Formula	Space group	System	Theory	Remark	Result
CF3COOH adsorbed on Cl-terminated Si(100)-(2×1) with one Cl per dimer atom	-	coverage 0.85 × 10¹⁴ cm⁻², molecular state	r2SCAN+rVV10	at best metastable, as a reacted form is lower in r2SCAN+rVV10	shortest hydrogen bond (O-H···Cl, from the adsorbate's H to the acceptor) 2.60 Å; largest change in C-O bond length on adsorption -0.004 Å; largest change in O-H bond length on adsorption 0.004 Å; largest change in C-C bond length on adsorption 0.001 Å
unmodified Cu2O (111) surface	-	ordered monolayer of the amine C8H19N (R-NH2 → RNH2*, R = octyl), areal density 3.23 nm⁻², 1-molecule supercell	rev-vdW-DF2	this kind of calculation missed its lab check; such tilts were far too large; a non-stoichiometric surface may be more stable; includes a rearrangement of the surface	tilt of the tails from the surface normal 54 degrees
octafluorocyclobutane adsorbed on hydroxylated anatase TiO2(001), with 4.7 terminal OH per nm²	-	coverage 0.78 per nm², intact	r2SCAN+rVV10	the real surface's reconstruction is left out	shortest nonbonded distance from adsorbate F to surface Ti 3.09 Å
bare Cu(111) slab	-	reaction [C6H5S]* + RuO4 → [C6H5S]ORuO3* at a full inhibitor layer of benzenethiol (bound by PhSH → C6H5S* + ½ H2; 5.4 per nm²), less one molecule per cell,, 10 Pa gas pressure, 1.48 nm² cell	transition-state theory on optB88-vdW//r2SCAN+rVV10	not checked against measurements; from a constrained structure, not a true saddle; the adsorbed precursor is ionized, so this holds only at about one per cell; the rate leaves out the wait in a deeper state, so may be far too fast; the top may be a constrained point on the way into the layer; with estimated vibrations	log10 of the rate constant of the reaction from the adsorbed state in s⁻¹ (250 °C) 3.2
fluorinated (110)-oriented rutile SnO2 with surface F densities of 4.7 nm⁻² (terminal) and 4.7 nm⁻² (bridging)	-	surface F atom (bonded to 2 Sn; 0.8 Å below the surface's top heavy atom; one of 6 alike)	r2SCAN on r2SCAN+rVV10 geometries	-	Bader charge of F (ground state) -0.72 e; Bader charge of F (with the core hole, counting its charge) -0.01 e
gas-phase reaction IrCp(CO)(NCMe) → IrCp(NCMe) + CO	-	NCMe: acetonitrile	a collision-limit estimate on r2SCAN-D4//PBE0-D3(BJ)	not checked against measurements	log10 of an upper bound on the high-pressure rate constant in s⁻¹ (200 °C) -12.6; log10 of an upper bound on the high-pressure rate constant in s⁻¹ (300 °C) -7.1; log10 of an upper bound on the high-pressure rate constant in s⁻¹ (400 °C) -3.3
amorphous oxide with a metal composition of In:Ga:Zn = 4:2:3	-	O atom (bonded to 1 In, 2 Ga and 1 Zn; 2.90 Å from the defect) at an O vacancy holding one H (charge -1; as H on metal; the missing O was bonded to 3 In; nearest metals In at 1.7 Å, In at 2.1 Å, In at 2.3 Å, Ga at 3.0 Å and Zn at 3.1 Å)	LAK on r2SCAN geometries	such values missed their lab check; a learned potential made the glass; it may ionize in a larger cell; metals trap two of the electrons, and in HSE06 such forms are almost never as stable as charge +1	quadrupole coupling C_Q of ¹⁷O 2.98 MHz
gaseous RuBr2(CO)2⁻	-	doublet, anion of: dibromodicarbonylruthenium	ωB97X-D3(BJ)	-	Hirshfeld charge on the Ru atom 0.23 e; Hirshfeld charge on each Br atom -0.45 e; Hirshfeld charge on each carbonyl ligand -0.17 e; Hirshfeld spin population on the Ru atom 0.99; Hirshfeld spin population on each Br atom 0.00; Hirshfeld spin population on each carbonyl ligand 0.00
amorphous SiO2	-	one HF molecule, at one cell's lowest site, centred 2.49 Å from the nearest atom of the undisturbed glass, closest contact H to O 1.60 Å	rev-vdW-DF2 on r2SCAN+rVV10 geometries	not checked against measurements; a learned potential made the glass	solution energy (from the free gas, negative if bound) -0.36 eV
WN	Pm-3m	interstitial Ni	optB86b-vdW on r2SCAN geometries	not checked against measurements	solution energy (against bulk Ni) 1.64 eV
amorphous InGaZnO4 (cooled at 3 K/ps)	-	metal with a share of the trapped electrons at an O vacancy holding one H (charge -1; with two electrons trapped on metals)	LAK ΔSCF on r2SCAN geometries	not checked against measurements; a learned potential made the glass; some sites may ionize in a larger cell; some sites include a lasting rearrangement of the glass; most sites are probably less stable than at charge +1	scatter (1σ) of the core-level In 3d binding-energy shift (over 16 sites where that is In) 0.20 eV
gas-phase dissociative ionization e⁻ + AsH2(NEtMe) → AsH2⁺ + NEtMe + 2 e⁻	-	-	ωB97M-V//ωB97X-D3(BJ)	not checked against measurements	thermochemical threshold energy at 0 K 11.51 eV